First-principles data

ferroelectric orthorhombic ZrO2, (010)-oriented surface, 5.1 Å thick film by DFT (PBE) -> specific surface energy 1.37 J m⁻² [measured: ZrO2 (monoclinic, P21/c): mean surface energy = 1.9 J/m² (surface enthalpy, derived from calorimetric data)]
TiS [P-6m2, #187], hafnium substituting for titanium, substituted fraction x = 1/18 by DFT (PBE) -> lattice constant a 3.276 Å, lattice parameter c 3.233 Å, average bond length at the dopant site (6 nearest neighbors) 2.531 Å, change in cell volume per atom 1.004 %